formula & symmetry & theory & result \\
\hline
Pd2 Si1 Y1 & Pnma & r2SCAN meta-GGA & V_zz at the Y nucleus 4.39 ×10²¹ V/m²; η_Q(Y) 0.68; V_zz at the Pd nucleus -6.33 ×10²¹ V/m²; η_Q(Pd) 0.64; Pd quadrupolar coupling constant C_Q (absolute value) 101 MHz; highest-frequency Pd NQR line 28.4 MHz \\
Au4 Ga2 La1 Mg1 & R-3m & r2SCAN meta-GGA & La 5d PDOS at E_F (states/eV/La atom) 0.69; La 4f PDOS at E_F (states/eV/La atom) 0.084; Au 5d PDOS at E_F (states/eV/Au atom) 0.083; Ga 4s PDOS at E_F (states/eV/Ga atom) 0.074; Ga 4p PDOS at E_F (states/eV/Ga atom) 0.52 \\
Ba3 Fe2 O9 Rh1 & P-3m1 & HSE06 hybrid DFT & largest sphere-integrated Fe moment magnitude 3.87 μ_B; largest sphere-integrated Rh moment magnitude 1.36 μ_B; largest sphere-integrated O moment magnitude 0.25 μ_B \\
Cs1 S4 Sc2 Tl1 & P-6m2 & r2SCAN meta-GGA & effective hole mass parallel to the ab plane 1.6 m₀; hole effective mass along c 0.39 m₀ \\
Ag1 O1 Rb1 & I4/mmm & r2SCAN meta-GGA & V_zz at the Rb nucleus -5.91 ×10²¹ V/m²; η_Q(Rb) 1; Rb quadrupolar coupling constant C_Q (absolute value) 19.1 MHz; highest-frequency Rb NQR line 11.0 MHz; V_zz at the Ag nucleus -22.6 ×10²¹ V/m²; η_Q(Ag) 0.14 \\
Ca2Pd4AgAs3 & P-4m2 & r2SCAN meta-GGA & average volume per atom 19.2 Å^3/atom \\
HfTaN & P3m1 & r2SCAN meta-GGA & reflectance (λ = 450 nm) 47 %; reflectance (λ = 550 nm) 50 %; reflectance (λ = 633 nm) 52 %; reflectance (λ = 650 nm) 52 % \\
Ge4 Ir3 Pd1 Y2 & P-4m2 & r2SCAN meta-GGA & mean Bader effective charge Q_B of Y 1.82 e; mean Bader effective charge Q_B of Ir -1.35 e; mean Bader effective charge Q_B of Pd -0.51 e; mean Bader effective charge Q_B of Ge 0.23 e \\
Ba2 F5 O2 V1 & P-1 & r2SCAN meta-GGA & m_e* at 13° from b 27 m₀ \\
Pu2I5 & C2/c & r²SCAN+U & net magnetization 1.57 μB/atom \\
Cl2 S5 Sb4 & Pnma & r²SCAN+rVV10 & mean Bader atomic volume of antimony 23.8 Å3; mean Bader atomic volume of sulfur 27.2 Å3; mean Bader atomic volume of chlorine 26.8 Å3 \\
Y3Cu4Al2 & C2/m & r2SCAN meta-GGA & mean Bader effective charge Q_B of Y 1.64 e; mean Bader effective charge Q_B of Cu -1.47 e; mean Bader effective charge Q_B of Al 0.49 e \\
Cu2 In1 Pt5 & Pbam & r2SCAN meta-GGA & electron occupation of the 5d subshell per platinum atom 9.1; Pt 5d-band center vs. E_F (occupied states) -3.17 eV; electron occupation of the 3d subshell per copper atom 9.7; Cu 3d-band center vs. E_F (occupied states) -2.40 eV; electron occupation of the 5s subshell per indium atom 1.1; In 5s-band center vs. E_F (occupied states) -6.98 eV \\
Al2 Am1 S4 & Cccm & r2SCAN meta-GGA & V_zz at the Al nucleus -1.30 ×10²¹ V/m²; η_Q(Al) 0.26; Al quadrupolar coupling constant C_Q (absolute value) 4.61 MHz; highest-frequency Al NQR line 1.37 MHz \\
Sr2Pt4Sn3Sb & P-4m2 & r2SCAN meta-GGA & σ_abs/V for a small spherical nanoparticle in water at λ = 400–700 nm 30 μm²/μm³; σ_abs/V for a small spherical nanoparticle in water at λ = 700–1350 nm 5.0 μm²/μm³ \\
Cu3 S2 Se2 Ta1 & Cmm2 & GW (G0W0 from r²SCAN) & quasiparticle renormalization factor Z at the VBM 0.73; spectral weight of the quasiparticle peak at the CBM 0.76 \\
CsGdSe2 & R-3m & r²SCAN+rVV10 & Gd quadrupolar coupling constant C_Q (absolute value) 109 MHz; highest-frequency Gd NQR line 54.6 MHz; V_zz at the Se nucleus -0.24 ×10²¹ V/m²; η_Q(Se) 0.10 \\
Al2 Hf1 & I4_1/amd & r2SCAN meta-GGA & σ_abs/V for a small spherical nanoparticle in water at λ = 400–700 nm 12 μm²/μm³; σ_abs/V for a small spherical nanoparticle in water at λ = 700–1350 nm 4.6 μm²/μm³ \\
Hf2 P1 Se2 & R-3m & r²SCAN+rVV10 & shortest Hf–P bond length 2.61 Å; shortest Hf–Se bond length 2.66 Å \\
Cu1 Mg1 Si1 & P4/nmm & r2SCAN meta-GGA & D(E_F) 0.28 per eV per atom \\
Co5 La12 Ni1 & C2/m & r²SCAN+rVV10 & average volume per atom 30.0 Å^3/atom \\
Ni1 S4 Y5 & C2/m & r2SCAN meta-GGA & D(E_F) 0.50 per eV per atom \\
In3 Pt1 Rh2 & P-3m1 & r2SCAN meta-GGA & mean Bader effective charge Q_B of Rh -0.65 e; mean Bader effective charge Q_B of Pt -1.01 e; mean Bader effective charge Q_B of In 0.77 e \\
SrCaPd2As2 & P-3m1 & r2SCAN meta-GGA & modulus of rigidity (G) 30.5 GPa; E 80.3 GPa; Poisson's coefficient ν 0.32; ρ 6.02 g/cm^3; inverse volume compressibility 67.4 GPa; universal anisotropic index 0.49 \\